[DFT (r2SCAN)] an extra Ir atom in organosilicate glass (SiCOH) with one methyl group to each Si, charge 0, mean over cells' lowest sites (remark: the glass is a bond-switching model): electrons lost by Ir according to Bader charge analysis = -0.26 e, spin moment of the whole cell (N↑ − N↓) = 1 μB
[r2SCAN on r2SCAN+rVV10 geometries] 0.25 ML O(fcc)/Ir(111)-(2×2), surface Ir atom (bonded to H, O and 9 Ir; 1.2 Å below the adsorbate-free surface's top heavy atom; one of 2 alike) beside reacted SiH2(NMe2)2 (split into C4H12N2Si (on Ir and O), H (on O) and H (on Ir)), coverage 0.98 per nm² (remark: other products may be lower): Ir Bader charge (ground state) = 0.22 e, final-state Bader charge of Ir, including the core-hole charge = 0.06 e
[DFT (r2SCAN)] NNb (P-6m2, #187), vacancy-assisted iridium migration, on N's site, paired with a vacancy of N: iridium Bader net charge in the minimum-energy state = -1.61 e, Ir magnetic moment in the lowest-energy configuration = 0 μB, defect relaxation volume in the ground state = 17.2 Å3, closest Ir-N contact in the lowest-energy structure = 2.27 Å, closest Ir-Nb contact in the lowest-energy structure = 2.30 Å
[DFT (r2SCAN)] WSi2 (I4/mmm), Ir migration by the interstitial mechanism: iridium Bader net charge in the minimum-energy state = -3.28 e, Ir magnetic moment in the lowest-energy configuration = 0 μB, defect relaxation volume in the ground state = 28.0 Å3, closest Ir-Si contact in the lowest-energy structure = 2.17 Å, closest Ir-W contact in the lowest-energy structure = 2.67 Å